crystal & space group & case & experiment & method & remark & result \\
\hline
hexagonal close-packed Re & - & (11-20) surface plane, 9.6 Å thick film & work function 5.08 eV (single crystal, (11-20) face, clean surface, field emission) & PBEsol & - & work function Φ 4.48 eV \\
Zn4S3Se & Cm, No. 8 & (010) surface plane, 3.9 Å thick film & - & r2SCAN+rVV10 & doubtful: it includes the strain energy of another functional's geometry & surface energy σ 0.51 J m⁻² \\
GaAlN2 & R-3m, No. 166 & (11-20) surface plane, 8.8 Å thick film & - & HSE06@PBE & - & electron affinity 3.97 eV \\
TiNiSi & F-43m & - & - & MACE-MPA-0 (machine-learned potential) & - & frequency of the lowest Γ-point optical mode (negative values denote imaginary frequencies) 235.9 cm⁻¹ \\
Si2SeS3 & C2, No. 5 & - & - & PBEsol & - & cell volume per atom 22.6 Å3/atom \\
Ge3Si & Pmn21, No. 31 & point defect Ga_{Si}, substitution level 1/8 & - & PBE & - & theoretical energy gap between occupied and unoccupied states 0.000 eV \\
Hf5ZrCN5 & P1, No. 1 & - & - & PBEsol & - & cell parameter a 3.204 Å; length of lattice vector b 5.550 Å; unit cell dimension c 8.472 Å \\
ReCoB & Pnma, No. 62 & (100) surface plane, 8.3 Å thick film & - & PBEsol & - & work function Φ 5.39 eV \\
WMoCuAl5 & P4/mmm, No. 123 & neutral point defect Va_{Cu}, cell size N_atoms = 32 & - & PBE & - & average DOS within approximately ±0.4 eV of the Fermi level 0.189 states/eV per atom \\
Co2ZrSi2 & I4/mmm, No. 139 & (100) surface plane, 5.6 Å thick film & - & PBEsol & - & mean nearest-neighbour distance 2.322 Å; slab thickness d between the centres of the outermost atoms 3.990 Å; smallest interatomic separation 2.170 Å \\
BiBr3 & P-31m, No. 162 & free-standing 2D crystal, 1-layer slab & - & PBE+D3(BJ) & - & theoretical smallest direct gap 3.131 eV \\
Mg3SSe2 & P-3m1, No. 164 & (10-10) surface plane, 6.6 Å thick film & - & PET-OMat-S+D3(BJ) (machine-learned potential) & - & surface energy σ 1.28 J m⁻² \\
thortveitite-type Cd2As2O7 & C2/m & (110) surface, 16.7 Å film & - & PBE & - & ionisation energy 7.25 eV \\
HfZr2TiO8 & I-4 & neutral O vacancy (4-fold site), 24-atom cell & - & PBEsol & - & greatest distance moved by any host atom 0.232 Å \\
Sn3SiC4 & P-43m & neutral C vacancy, 32-atom cell, from the pure elements & - & LDA & - & E_form 1.56 eV \\
CaMgSi & Pnma, No. 62 & (010) surface plane, 8.8 Å thick film & - & PBE & - & electron affinity 2.51 eV \\
fluorite-type CoSi2 & Fm-3m, No. 225 & point defect Pt_{Co}, substitution level 1/8 & - & r2SCAN+rVV10 & - & substitutional energy -0.15 eV \\
Au2SiP2 & Cmcm, No. 63 & - & - & PBE & - & cell volume per atom 20.2 Å3/atom \\
LaMnSi2 & Cmcm, No. 63 & point defect Ba_{La}, -1% (010) epitaxial strain, dopant fraction 1/8 & - & PBEsol & - & cell parameter a 4.066 Å; length of lattice vector b 17.83 Å; unit cell dimension c 3.952 Å; mean distance between the dopant and its 14 nearest neighbours 3.216 Å; relative change in mean atomic volume 0.922 % \\
ZrGa2-type TiAl2 & - & (100) surface plane, 9.8 Å thick film & - & EAM (force field) & - & surface energy σ 1.05 J m⁻² \\
MnBi2Te4 & - & point defect Sn_{Bi} in a sheet, 12.5% Sn doping & - & r2SCAN & - & thickness t measured between outermost atomic centres 10.91 Å; mean distance between the dopant and its 6 nearest neighbours 3.133 Å; ΔA_atom/A_atom -0.848 % \\
NbMoSe4 & Pmma, No. 51 & - & - & PBE+D3(BJ) & - & E_f -0.76 eV/atom \\
α-quartz GeO2 & - & - & band gap 6.6 eV (hexagonal, quartz type) & PBEsol & - & theoretical smallest direct gap 3.235 eV \\
BaSrF4 & R-3m, No. 166 & - & - & LDA & - & frequency of the lowest Γ-point optical mode (negative values denote imaginary frequencies) 79.98 cm⁻¹ \\